Calculated properties

| Formula | Symmetry | Case | Functional | Remark | Result |
|---|---|---|---|---|---|
| V4WRu | - | film, in (110) orientation,, about 8 Å thick, with Os for the outermost Ru | LDA | - | density of states within about 0.2 eV of the Fermi energy 0.982 states/eV per atom |
| Mg2LaPd | Cmcm | (100) surface, 10.7 Å film | PBEsol | - | density of states within about 0.2 eV of the Fermi energy 0.771 states/eV per atom |
| Pd2AgCu3 | - | (101) film, about 8 Å thick ({310} on the underlying cubic axes), with Au for the outermost Cu | r2SCAN | - | density of states within about 0.2 eV of the Fermi energy 0.309 states/eV per atom |
| hexagonal La3Pd2CuIn3 | P-62m, #189 | - | r2SCAN | - | density of states within about 0.2 eV of the Fermi energy 0.634 states/eV per atom |
| tetragonal Fe5Pt3PdNi | P4mm, #99 | - | r2SCAN | - | density of states within about 0.2 eV of the Fermi energy 0.666 states/eV per atom; near-EF spin polarization -59.28 %; maximum local spin moment 3.267 μ_B |
| orthorhombic ordered Si0.5Sn0.5 | Pmna, #53 | - | LDA | - | density of states within about 0.2 eV of the Fermi energy 0.086 states/eV per atom |
| orthorhombic Ti5MoMn6 | Immm, #71 | (001) facet, 12.5 Å film | PBEsol | - | density of states within about 0.2 eV of the Fermi energy 1.058 states/eV per atom; near-EF spin polarization -20.83 %; maximum local spin moment 1.669 μ_B |
| LuB2C | Pbam | (100) surface, 13.3 Å film | HISS | - | density of states within about 0.2 eV of the Fermi energy 0.137 states/eV per atom |
| orthorhombic PtPd2Cu | Cmcm, #63 | (001) facet, 7.6 Å film | HSE12s | doubtful | density of states within about 0.2 eV of the Fermi energy 0.804 states/eV per atom |
| hexagonal Ta2RuAl3 | P6_3/mmc, #194 | (10-10) facet, 8.8 Å film | r2SCAN | - | density of states within about 0.2 eV of the Fermi energy 0.595 states/eV per atom |
| RuAl8 | - | (100) film, about 13 Å thick ({110} on the underlying cubic axes), with Co for the outermost Al | HISS | - | density of states within about 0.2 eV of the Fermi energy 0.337 states/eV per atom; near-EF spin polarization 6.76 %; maximum local spin moment 2.024 μ_B |
| tetragonal ZrCoBC | P4/nmm, #129 | (100) facet, 5.0 Å film | HSE06 | - | density of states within about 0.2 eV of the Fermi energy 0.395 states/eV per atom |
| monoclinic Ba2AgCu | P2_1/m, #11 | (010) facet, 4.6 Å film | r2SCAN | doubtful | density of states within about 0.2 eV of the Fermi energy 0.441 states/eV per atom |
| cubic Zr2MoRh | Fm-3m, #225 | - | r2SCAN-L | - | density of states within about 0.2 eV of the Fermi energy 0.804 states/eV per atom; mean Fermi velocity ⟨vF⟩ 3.855 10⁵ m/s |
| orthorhombic Ni3Al | Pmmn, #59 | (001) facet, 4.3 Å film | r2SCAN | - | density of states within about 0.2 eV of the Fermi energy 1.305 states/eV per atom |
| Hf3Pd2NiGaAl2 | - | film, in (010) orientation,, about 12 Å thick ({10-10} on the underlying hexagonal axes), with Au for the outermost Pd | HSE06 | - | density of states within about 0.2 eV of the Fermi energy 0.402 states/eV per atom |
| rhombohedral Hf2ZnC | R-3m, #166 | - | SG4 | - | density of states within about 0.2 eV of the Fermi energy 0.435 states/eV per atom; mean Fermi velocity ⟨vF⟩ 4.190 10⁵ m/s |
| Ni3Sn | P63/mmc | (10-10) surface, 13.6 Å film | HSE06 | - | density of states within about 0.2 eV of the Fermi energy 0.432 states/eV per atom |
| TiAuAl | - | film, in (11-20) orientation,, about 9 Å thick, with In for the outermost Al | PBEsol | - | density of states within about 0.2 eV of the Fermi energy 0.938 states/eV per atom |
| Pd3Ag4 | Immm | (010) surface, 5.9 Å film | HSE06 | - | density of states within about 0.2 eV of the Fermi energy 0.260 states/eV per atom |
| orthorhombic TaPd2 | Immm, #71 | (010) facet, 9.6 Å film | r2SCAN+SOC | - | density of states within about 0.2 eV of the Fermi energy 0.728 states/eV per atom |
| tetragonal Ta4CoP | P4/mcc, #124 | (101) facet, 5.7 Å film | HSEsol | - | density of states within about 0.2 eV of the Fermi energy 0.519 states/eV per atom |
| hexagonal Ti4SnC2P | P-6m2, #187 | (11-20) facet, 4.7 Å film | PBEsol | - | density of states within about 0.2 eV of the Fermi energy 0.682 states/eV per atom |
| tetragonal ZrGa2Al | I-4m2, #119 | (100) facet, 3.9 Å film | HISS | doubtful | density of states within about 0.2 eV of the Fermi energy 0.314 states/eV per atom |
| rhombohedral BaAuO2 | R-3m, #166 | (11-20) facet, 6.3 Å film | r2SCAN | - | density of states within about 0.2 eV of the Fermi energy 1.714 states/eV per atom |
| orthorhombic VNbO4 | Cmm2, #35 | (010) facet, 10.0 Å film | HISS | - | density of states within about 0.2 eV of the Fermi energy 0.132 states/eV per atom; near-EF spin polarization 100 %; maximum local spin moment 1.632 μ_B |
| MnCo3 | R-3m | (0001) surface, 15.8 Å film | HSE06 | - | density of states within about 0.2 eV of the Fermi energy 0.219 states/eV per atom; near-EF spin polarization 1.57 % |
| ScZr5Rh6 | Cmmm | (010) surface, 20.7 Å film | HSE06 | - | density of states within about 0.2 eV of the Fermi energy 0.625 states/eV per atom |
| trigonal ordered YPt2In0.5Al0.5 | P-3m1, #164 | (10-10) facet, 7.7 Å film | r2SCAN | doubtful | density of states within about 0.2 eV of the Fermi energy 0.443 states/eV per atom |
| tetragonal TiMo2Al2 | P4/mbm, #127 | (100) facet, 13.5 Å film | r2SCAN | - | density of states within about 0.2 eV of the Fermi energy 0.570 states/eV per atom |
| tetragonal Rh4Ni3Ge | I4/mmm, #139 | (100) facet, 7.6 Å film | r2SCAN | - | density of states within about 0.2 eV of the Fermi energy 0.963 states/eV per atom; near-EF spin polarization -51.06 %; maximum local spin moment 1.111 μ_B |
| hexagonal V4ZnC2S | P-6m2, #187 | (11-20) facet, 4.5 Å film | HSE06 | - | density of states within about 0.2 eV of the Fermi energy 0.370 states/eV per atom |